We ran r2SCAN+rVV10//rev-vdW-DF2 on Ru(EtCp)2 adsorbed on Al-terminated RuAl(100) precovered with 1.9 CH3CH(CH2)CH3 per nm² (slab area 1.61 × 10⁻¹⁴ cm² per cell) (remark: the same calculation in rev-vdW-DF2 missed its lab check on clean surfaces) and found that its binding energy to the surface (negative if bound) is -1.17 eV and its shift in adsorption energy vs. the clean surface (positive if weaker) is -0.38 eV. We ran HSE06 ΔSCF on r2SCAN+rVV10 geometries on a Si atom (bonded to 3 H and N, and to O of the surface) of intact adsorbed SiH3(NiPr2) on clean monoclinic HfO₂(-111) surface (adsorption density 0.76 nm⁻²) (remark: its lab check passed, but had no case like this; at best metastable, as a reacted form is lower) and found that its Si 2p3/2 BE (vs. E_vac of the adsorbate-free surface, one-point calibration to experiment) is 105.78 eV.